Task: estimate the r²SCAN ΔSCF on r²SCAN+rVV10 geometries result for a surface W atom (bonded to H and 10 W, and to Mo of the adsorbate; level with the adsorbate-free surface's top heavy atom) beside reacted Mo(NMe2)4 (split into C8H22MoN4 (on W) and 2 × H (on W)) on clean (110) surface of tungsten (areal coverage of 0.88 per square nanometer) (remark: its lab check passed, but had no case like this; other products may be lower).
Answer: binding energy of the W 4f7/2 photoemission line (zero at the Fermi level, calibrated using one measured line) 31.05 eV, EB(W 4f7/2) − EB(substrate W 4f7/2) -0.34 eV, W 4f7/2 core-level shift excluding final-state screening, relative to the same line of the substrate -0.31 eV and final-state contribution to the W 4f7/2 core-level shift relative to the substrate peak -0.03 eV